DFT results

[CCSD(T)//ωB97X-D3(BJ)] reaction POBr(g) → PBr(g) + O(g) (remark: not checked against measurements): bond dissociation energy D_0 = 6.40 eV
[B2GP-PLYP-D3(BJ)//ωB97X-D3(BJ)] the gas-phase dissociation Ir(NMe2)2 → Ir(NMe2) + NMe2 (remark: not checked against measurements): bond dissociation energy D_0 = 3.53 eV
[r2SCAN-D4//ωB97X-D3(BJ)] reaction Te(SiH3)Cl(g) → Te(SiH3)(g) + Cl(g) (remark: not checked against measurements): bond dissociation energy D_0 = 2.50 eV
[CCSD(T)//ωB97X-D3(BJ)] gas-phase dissociation AlH(iPr) → Al(iPr) + H (remark: not checked against measurements): bond dissociation energy D_0 = 1.97 eV
[ωB97M-V//ωB97X-D3(BJ)] gas-phase dissociation MnMe(CO)4 → MnMe(CO)3 + CO (remark: not checked against measurements; a ground state's spin is unsure): bond dissociation energy D_0 = 1.25 eV
[ωB97M-V//ωB97X-D3(BJ)] reaction BFI2(g) → BFI(g) + I(g) (remark: not checked against measurements): bond dissociation energy D_0 = 3.38 eV
[B2GP-PLYP-D3(BJ)//ωB97X-D3(BJ)] gas-phase dissociation i-C4H10 → iBu + H, parent molecule: isobutane (remark: not checked against measurements): bond dissociation energy D_0 = 4.22 eV
[CCSD(T)//ωB97X-D3(BJ)] reaction MoBr2(CO)2(g) → MoBr(CO)2(g) + Br(g) (remark: not checked against measurements; a ground state's spin is unsure): bond dissociation energy D_0 = 3.41 eV
[CCSD(T)//ωB97X-D3(BJ)] gas-phase dissociation Nb(NtBu)H2 → Nb(NtBu)H + H (remark: not checked against measurements; some of this molecule's thresholds have a large triples correction): bond dissociation energy D_0 = 3.02 eV
[r2SCAN-D4//ωB97X-D3(BJ)] gas-phase dissociation pyrrolidine → NC4H8 + H (remark: not checked against measurements): bond dissociation energy D_0 = 3.58 eV
[B2GP-PLYP-D3(BJ)//ωB97X-D3(BJ)] bond scission in a free YCl2(SH) molecule to form YCl2 and SH (remark: not checked against measurements): bond dissociation energy D_0 = 3.97 eV
[r2SCAN-D4//ωB97X-D3(BJ)] reaction Si(O)H(OH)(g) → SiH(OH)(g) + O(g) (remark: not checked against measurements): bond dissociation energy D_0 = 6.46 eV
[PBE0-D3(BJ)//ωB97X-D3(BJ)] the gas-phase dissociation GeCl → Ge + Cl (remark: not checked against measurements; an atom's spin-orbit lowering may be too small): bond dissociation energy D_0 = 4.09 eV
[PBE0-D3(BJ)//ωB97X-D3(BJ)] gas-phase dissociation Ir(C5Me5)(C2H4)2 → Ir(C2H4)2 + C5Me5 (remark: not checked against measurements): bond dissociation energy D_0 = 3.83 eV
[r2SCAN-D4//ωB97X-D3(BJ)] the gas-phase dissociation HfCp(OMe)2 → Hf(OMe)2 + Cp (remark: not checked against measurements): bond dissociation energy D_0 = 4.51 eV
[ωB97M-V//ωB97X-D3(BJ)] reaction SiF3(OCH2CF3)(g) → SiF2(OCH2CF3)(g) + F(g) (remark: not checked against measurements): bond dissociation energy D_0 = 7.02 eV
[ωB97M-V//ωB97X-D3(BJ)] reaction IrOCl4(g) → IrCl4(g) + O(g) (remark: not checked against measurements): bond dissociation energy D_0 = 2.87 eV
[ωB97M-V//ωB97X-D3(BJ)] the gas-phase dissociation Ti(OtBu)2 → Ti(OtBu) + OtBu (remark: not checked against measurements; a ground state's spin is unsure): bond dissociation energy D_0 = 4.94 eV
[PBE0-D3(BJ)//ωB97X-D3(BJ)] reaction TeOCl2(g) → TeOCl(g) + Cl(g) (remark: not checked against measurements): bond dissociation energy D_0 = 2.62 eV
[B2GP-PLYP-D3(BJ)//ωB97X-D3(BJ)] gas-phase dissociation AuMe3(PMe3) → AuMe3 + PMe3 (remark: not checked against measurements): bond dissociation energy D_0 = 1.95 eV
[CCSD(T)//ωB97X-D3(BJ)] reaction CBr3I(g) → CBr2I(g) + Br(g) (remark: not checked against measurements): bond dissociation energy D_0 = 2.22 eV
[r2SCAN-D4//ωB97X-D3(BJ)] reaction AlHFCl(g) → AlHF(g) + Cl(g) (remark: not checked against measurements): bond dissociation energy D_0 = 5.01 eV
[ωB97M-V//ωB97X-D3(BJ)] reaction Al(CF3)Cl(g) → Al(CF3)(g) + Cl(g) (remark: not checked against measurements): bond dissociation energy D_0 = 3.27 eV
[PBE0-D3(BJ)//ωB97X-D3(BJ)] reaction HNO3(g) → HONO(g) + O(g), parent molecule: nitric acid (remark: not checked against measurements): bond dissociation energy D_0 = 3.35 eV